crystal, space group, theory, stabilization energy due to electron self-trapping [eV], self-trapped electron level depth [eV], depth of the self-trapped electron level on Nb [eV]
NbO(PO4), P4/n, DFT (r2SCAN), 0.63, 1.46, 1.46